compound; symmetry; theory; absorption cross section per unit volume of a small sphere in water from 400 to 700 nm [μm²/μm³]; absorption cross section per unit volume of a small sphere in water from 700 to 1350 nm [μm²/μm³]
tetragonal MgGa₂Sn₂; P4/mbm, no. 127; r2SCAN; 4.7; 1.5
trigonal YAgAu₂Zn₂; P3̄m1, no. 164; r2SCAN; 26; 3.7
Heusler NdAu₂In; -; r2SCAN; 27; 3.1
YPt6Ge; P4/mmm; r2SCAN; 10; 3.3
monoclinic NiNSe; P2₁/c, no. 14; r2SCAN+rVV10; 25; 5.1
orthorhombic LaAg₂Al₅; Immm, no. 71; r2SCAN; 10; 4.0
tetragonal SrPdCuSn₂; I4̄m2, no. 119; r2SCAN; 23; 8.7
cubic La₅Ir₃Ga₂; I2₁3, no. 199; r2SCAN; 12; 6.3
LaCu2SnN; Cmcm; r2SCAN; 17; 7.5
orthorhombic Nb₂Ru₃Ga; Cmmm, no. 65; r2SCAN; 6.6; 3.4
rhombohedral CaY₃Au₄; R3̄m, no. 166; r2SCAN; 33; 5.6
orthorhombic Ag₅Zn₆; Immm, no. 71; r2SCAN; 15; 2.0
monoclinic Ba₃Cu₂Ge₄; C2/m, no. 12; r2SCAN; 16; 6.8
cubic CaAg₄Sn₁₂; Im3̄, no. 204; r2SCAN; 12; 2.5
tetragonal Pd₇SnBi₂As₂; I4/mmm, no. 139; r2SCAN; 16; 3.3
Pd6Zn2Si; P-62m; r2SCAN; 24; 4.9